Computed values

Compound; Space group; Case; Method; Remark; Result
tetragonal Pt₂CoNi; I4̄m2; -; SCAN; -; "density of states within about 0.2 eV of the Fermi level 0.850 states/eV per atom; mean Fermi velocity 3.053 10⁵ m/s; spin polarisation near the Fermi level -52.47 %; largest spin moment on one atom 2.077 μB"
trigonal Nb₂CN; P3m1; -; DFT-r2SCAN; -; "density of states within about 0.2 eV of the Fermi level 0.644 states/eV per atom; mean Fermi velocity 3.857 10⁵ m/s"
MnP-type PdGe; Pnma; -2.25% uniaxial strain along [001], other dimensions held; r2SCAN+rVV10; doubtful: the k-mesh, or the interpolation on it, may be too coarse; density of states within about 0.2 eV of the Fermi level 0.225 states/eV per atom
trigonal GaGe₂SbTe₅; P3m1; +1.5% biaxial strain in the (0001) plane; DFT-PBE; doubtful; density of states within about 0.2 eV of the Fermi level 0.234 states/eV per atom
orthorhombic FeCdIn₈; C222; -; DFT-PBEsol; -; "density of states within about 0.2 eV of the Fermi level 0.569 states/eV per atom; spin polarisation near the Fermi level -28.95 %; largest spin moment on one atom 1.751 μB"
rhombohedral ZrVCSi; R3m; on the lattice of ZrTaCSi; DFT-r2SCAN; -; "density of states within about 0.2 eV of the Fermi level 0.557 states/eV per atom; mean Fermi velocity 3.334 10⁵ m/s; spin polarisation near the Fermi level 12.01 %; largest spin moment on one atom 0.869 μB"
NiAs-type aluminum phosphide; P6₃/mmc; -; WC; -; "density of states within about 0.2 eV of the Fermi level 0.169 states/eV per atom; mean Fermi velocity 5.767 10⁵ m/s"
tetragonal ordered NiIn₀.₅Al₀.₅; P4/mmm; -; DFT-r2SCAN; -; "density of states within about 0.2 eV of the Fermi level 0.429 states/eV per atom; mean Fermi velocity 7.187 10⁵ m/s"